DFT results

Q: What does DD-PBE0 on HSE06 geometries give for C on O's site next to Zr on Hf's site in HfO2 in Pca21 (charge -1, spin 1/2, on the O site with 4 Hf at a mean 2.18 Å, about C1 symmetry, nucleus: O with 3 Hf at 2.14 to 2.22 Å and 1 Zr at 2.27 Å, 2.53 Å from the atom with the most spin) (remark: this charge is never the stable one; the electron may be partly the host's own)?
A: The ¹⁷O Fermi contact term is -24.4 MHz, the anisotropic ¹⁷O hyperfine coupling constant b (A∥ = a + 2b) is -8.97 MHz, the ¹⁷O quadrupole coupling constant is 1.07 MHz and the site spin magnetisation (Voronoi-cell integration) is 0.059 electrons.

Task: estimate the PBEsol on HSE06 geometries result for the complex formed by a substitutional In impurity at the Ga site and an O vacancy defect in monoclinic Ga2O3 (charge +1, spin 1/2, on the Ga site with 4 O at a mean 1.84 Å and the O site with 3 Ga at a mean 1.91 Å, about Cs symmetry, nucleus: O with 3 Ga at 1.85 to 1.90 Å, 3.37 Å from the atom with the most spin, mean of 2 alike) (remark: this charge is never the stable one).
Answer: ¹⁷O Fermi contact term -17.8 MHz, anisotropic ¹⁷O hyperfine coupling constant b (A∥ = a + 2b) -2.65 MHz, ¹⁷O quadrupole coupling constant 6.87 MHz and site spin magnetisation (Voronoi-cell integration) 0.023 electrons

Task: estimate the HSE result for a substitutional Rh impurity at the Hf site in ordered Hf0.5Zr0.5O2 in Pc (polar orthorhombic phase, Hf and Zr in alternate (001) planes, charge 0, spin 1/2, about C1 symmetry, nucleus: O with 1 Rh at 1.98 Å, 1 Zr at 2.21 Å and 1 Hf at 2.22 Å, 1.98 Å from the atom with the most spin).
Answer: ¹⁷O Fermi contact term -9.00 MHz, anisotropic ¹⁷O hyperfine coupling constant b (A∥ = a + 2b) -17.5 MHz, ¹⁷O quadrupole coupling constant -5.88 MHz, nuclear quadrupole coupling asymmetry η 0.70, site spin magnetisation (Voronoi-cell integration) 0.097 electrons and spin-up minus spin-down s occupation in the atom's PAW sphere 0.002 electrons

Q: What does HSE give for the complex formed by a substitutional Ga impurity at the Al site and a native O interstitial in α-Al2O3 in R-3c (charge +1, spin 1/2, about C1 symmetry, nucleus: O with 1 O at 1.32 Å and 2 Al at 1.88 to 2.03 Å, 1.32 Å from the atom with the most spin)?
A: The ¹⁷O Fermi contact term is -25.9 MHz, the anisotropic ¹⁷O hyperfine coupling constant b (A∥ = a + 2b) is -52.6 MHz, the ¹⁷O quadrupole coupling constant is -14.6 MHz, the nuclear quadrupole coupling asymmetry η is 0.58, the site spin magnetisation (Voronoi-cell integration) is 0.270 electrons and the spin-up minus spin-down s occupation in the atom's PAW sphere is 0.005 electrons.